First-principles data

Calculations on TaRhCoZn (F-43m) (+1.2% biaxial strain in the (110) plane) with DFT-PBEsol yield a mass density of 12.40 g/cm3, a nearest-neighbor distance averaged over all atoms of 2.583 Å, a d$_{min}$(Rh–first shell) of 2.592 Å, a longest Rh bond length in the first coordination shell of 2.626 Å and a perpendicular strain ε$_⊥$ along the (110) normal of -1.291 %.

Calculations on IrInS4 (P2/m) with DFT (r2SCAN) yield a mass density of 6.182 g/cm3, a nearest-neighbor distance averaged over all atoms of 2.327 Å, a unit cell dimension a of 4.520 Å, a lattice constant b of 3.645 Å, a unit cell dimension c of 7.187 Å and a β (conventional cell) of 99.09 °.

With DFT-PBEsol, we obtain for MnPt$_4$Fe$_5$ (P4/m) a mass density of 14.01 g/cm3, a nearest-neighbor distance averaged over all atoms of 2.621 Å, a unit cell dimension a of 5.930 Å, a unit cell dimension c of 3.758 Å and an average distance from the Fe site to its 12 nearest neighbors of 2.654 Å.

With DFT-PBEsol, we obtain for CeYCu$_4$In$_2$ (P4/mmm) a mass density of 8.263 g/cm3, a nearest-neighbor distance averaged over all atoms of 2.853 Å, a unit cell dimension a of 4.663 Å, a unit cell dimension c of 6.588 Å and an average distance from the Cu site to its 14 nearest neighbors of 3.044 Å.

With r2SCAN+D3(BJ), we obtain for Bi4Se3Te3 (R3m) a mass density of 7.590 g/cm3, a nearest-neighbor distance averaged over all atoms of 3.012 Å, a unit cell dimension a of 4.263 Å, a unit cell dimension c of 60.71 Å and a d$_{avg}$ (Se site to first-shell neighbours) of 3.048 Å.

With DFT (r2SCAN), we obtain for InCu$_2$Sb (P4/mmm) a mass density of 7.706 g/cm3, a nearest-neighbor distance averaged over all atoms of 2.694 Å, a unit cell dimension a of 3.809 Å, a unit cell dimension c of 5.401 Å and an average distance from the Cu site to its 6 nearest neighbors of 2.696 Å.

Calculations on strontium monoxide (P6$_3$/mmc) with hybrid DFT (HSE06) yield a mass density of 4.228 g/cm3, a nearest-neighbor distance averaged over all atoms of 2.467 Å, a unit cell dimension a of 4.273 Å, a unit cell dimension c of 5.147 Å and a shortest distance between strontium and a neighbouring atom of 2.467 Å. In experiments on SrO (Fm-3m), the density is 5.04 g/cm³.

With DFT (r2SCAN), we obtain for AlSr$_2$NbO$_6$ (P4/mmm) (P4/mmm ordering, 67% unlike pairs) a mass density of 5.444 g/cm3, a nearest-neighbor distance averaged over all atoms of 2.100 Å, a unit cell dimension a of 5.482 Å and a unit cell dimension c of 3.970 Å.

With DFT-PBEsol, we obtain for TiPtCoCu (Pmmm) a mass density of 11.95 g/cm3, a nearest-neighbor distance averaged over all atoms of 2.554 Å, a unit cell dimension a of 3.507 Å, a lattice constant b of 3.714 Å, a unit cell dimension c of 3.898 Å and an average distance from the Pt site to its 12 nearest neighbors of 2.623 Å.

Calculations on NbFeBC (P4/nmm) with DFT-PBEsol yield a mass density of 7.344 g/cm3, a nearest-neighbor distance averaged over all atoms of 1.823 Å, a unit cell dimension a of 3.226 Å, a unit cell dimension c of 7.457 Å and an average distance from the Nb site to its 5 nearest neighbors of 2.278 Å.

Calculations on COSe (R3m) with r2SCAN+D3(BJ) yield a mass density of 2.569 g/cm3, a nearest-neighbor distance averaged over all atoms of 1.339 Å, a unit cell dimension a of 6.328 Å, a unit cell dimension c of 5.981 Å and a d$_{avg}$ (Se site to first-shell neighbours) of 1.703 Å.

With DFT (r2SCAN), we obtain for MnFe6Co (Pmm2) a mass density of 7.811 g/cm3, a nearest-neighbor distance averaged over all atoms of 2.454 Å, a unit cell dimension a of 2.870 Å, a lattice constant b of 4.083 Å, a unit cell dimension c of 8.145 Å and an average distance from the Co site to its 8 nearest neighbors of 2.468 Å.